DFT results

* La2AuAgSi2 (No. 187): vdW-DF-cx density of states within about 0.2 eV of the Fermi energy 0.556 states/eV per atom
* Rb4PtAs2 (No. 166), at 6 GPa: DFT-PBEsol density of states within about 0.2 eV of the Fermi energy 0.821 states/eV per atom
* ReMoP2 (No. 194): DFT-r2SCAN density of states within about 0.2 eV of the Fermi energy 0.361 states/eV per atom, Voigt–Reuss–Hill shear modulus 135.8 GPa, E_Hill 344.2 GPa, elastic tensor component C11 350.1 GPa, elastic tensor component C12 157.2 GPa, elastic tensor component C13 183.1 GPa
* MoPt3Si2 (P4/mmm): r2SCAN+rVV10 density of states within about 0.2 eV of the Fermi energy 0.612 states/eV per atom
* CdO (Fm-3m): optPBE-vdW density of states within about 0.2 eV of the Fermi energy 0.274 states/eV per atom, mean carrier speed at the Fermi energy 2.106 10⁵ m/s, Voigt–Reuss–Hill shear modulus 46.10 GPa, E_Hill 123.3 GPa, elastic tensor component C11 187.7 GPa, elastic tensor component C12 95.76 GPa
* WPd6Au2 (C2/m): DFT-HSE06 density of states within about 0.2 eV of the Fermi energy 0.531 states/eV per atom
* TiMo2TaSi4 (No. 25), -1.2% biaxial strain in the (100) plane: LAK (remark: doubtful) density of states within about 0.2 eV of the Fermi energy 0.395 states/eV per atom
* Y2W (I4/mmm): DFT-r2SCAN density of states within about 0.2 eV of the Fermi energy 1.452 states/eV per atom, mean carrier speed at the Fermi energy 3.412 10⁵ m/s